Q: What does DFT-PBE give for Br replacing Te in tetragonal InTe (I4/mcm, #140) (25% Br)?
A: The lattice constant a is 8.501 Å, the lattice constant c is 7.450 Å, the mean distance from the doped site to its 2 nearest neighbours is 2.899 Å and the change in volume per atom is -0.029 %.

Q: What does DFT-PBEsol give for a neutral Ge vacancy in α-GeTe (R3m) (under -1.5% of biaxial strain in the (0001) plane, 32-atom cell, Ge-rich)?
A: The defect formation energy is 0.54 eV.

Q: What does DFT (LDA) give for a neutral C vacancy (next to 6 Ta) in ZrTa2C3 (P-3m1) (24-atom cell)?
A: The density of states within about 0.4 eV of the Fermi level is 0.299 states/eV per atom.

Task: estimate the AM05 result for S replacing Se in AgSnSe$_{2}$ (R$\bar{3}$m, #166) (1 in 14).
Answer: density of states within about 0.4 eV of the Fermi level 0.282 states/eV per atom

Q: What does HSE06@PBE give for SrCaOsH$_{6}$ (F$\bar{4}$3m, #216)?
A: The calculated band gap is 3.83 eV.

Task: estimate the DFT-PBEsol result for a neutral O vacancy in wulfenite (PbMoO$_{4}$) (24-atom cell).
Answer: net spin moment of the cell 2 μB and largest spin moment on one atom 0.620 μB

Task: estimate the vdW-DF-cx result for a CrMoCN(11$\bar{2}$0) slab (P3m1, #156) (8.4 Å film) (remark: doubtful).
Answer: work function 4.19 eV

Task: estimate the DFT-PBEsol result for an alpha-quartz SiO$_{2}$(0001) slab (5.5 Å film).
Answer: mean distance to the nearest neighbour 1.576 Å, distance between the film's outermost nuclei 4.482 Å and shortest distance between two atoms 1.521 Å

Q: What does vdW-DF-C09 give for Hf$_{2}$ZrS$_{6}$ (C2/m, #12) (remark: doubtful)?
A: The mean electron mass is 0.54 electron masses.

Q: What does DFT (LDA) give for a CdHgSTe(11$\bar{2}$0) slab (R3m, #160) (8.7 Å film) (remark: doubtful: it includes the strain energy of another functional's geometry)?
A: The surface energy is 0.32 J/m².

Q: What does DFT-r2SCAN give for a SrCaTi$_{2}$O$_{6}$(100) slab (I$\bar{4}$2m, #121) (8.2 Å film)?
A: The surface energy is 1.17 J/m².

Task: estimate the rSCAN result for a 2D sheet of MoSeS.
Answer: ionization potential 5.80 eV

Task: estimate the DFT-PBEsol result for a L12 AuCu$_{3}$(111) slab (Pm$\bar{3}$m, #221) (10.7 Å film).
Answer: density of states within about 0.2 eV of the Fermi level 0.365 states/eV per atom

Task: estimate the DFT-PBE result for Bi substituting for Si in Mg2GeSiN4 (Pc) (1 in 4).
Answer: net spin moment of the cell 1 μB and largest spin moment on one atom 0.208 μB

Task: estimate the DFT-PBEsol result for an Al$_{2}$NP(11$\bar{2}$0) slab (R3m, #160) (6.9 Å film).
Answer: electron affinity 3.95 eV

Q: What does rSCAN give for a rock-salt ZrN(001) slab (11.5 Å film)?
A: The work function is 2.30 eV.
When ZrN (Fm-3m) is measured, the work function is 3.9 eV.

Task: estimate the r2SCAN+rVV10 result for a 2D sheet of GeBi$_{2}$S$_{2}$Te$_{2}$ (R3m, #160) (2 layers) (remark: doubtful: so small a gap may close between the k-points).
Answer: calculated band gap 0.09 eV

Task: estimate the DFT-r2SCAN result for In replacing Cd in CdZn$_{5}$STe$_{5}$ (P3m1, #156) (1 in 4).
Answer: lattice constant a 4.285 Å, lattice constant c 21.31 Å, mean distance from the doped site to its 4 nearest neighbours 2.871 Å and change in volume per atom 0.572 %

Q: What does DFT-PBEsol give for the (10-10) surface of AlGaN2 (R-3m) (4.3 Å film) (remark: doubtful: it includes the strain energy of another functional's geometry)?
A: The surface energy is 3.05 J/m².

Task: estimate the PBEsol+D3 result for a CsLuS$_{2}$(11$\bar{2}$0) slab (P6$_{3}$/mmc, #194) (3.9 Å film).
Answer: electron affinity 1.92 eV

Q: What does PET-OMAD-S (machine-learned potential) give for HfTa$_{2}$Si$_{6}$ (C222, #21)?
A: The shear modulus (Hill average) is 116.1 GPa, the Young's modulus (Hill average) is 281.8 GPa, the Poisson's ratio (Hill average) is 0.214, the longitudinal speed of sound in a polycrystal is 5.999 km/s, the transverse speed of sound in a polycrystal is 3.620 km/s and the elastic Debye temperature is 485.7 K.

Task: estimate the B3LYP result for a neutral Ge vacancy (site 4 of 5) in GeC (R3m, #160) (30-atom cell).
Answer: calculated gap between filled and empty levels 1.106 eV and largest spin moment on one atom 0.475 μB

Q: What does DFT-PBE give for a Ge$_{3}$Si$_{2}$C(010) slab (Cm, #8) (3.6 Å film)?
A: The calculated band gap is 0.76 eV.

Task: estimate the DFT-HSE06 result for a 2D sheet of CdFeBr$_{4}$ (C2/m, #12) (2 layers).
Answer: net moment 0.67 μB per atom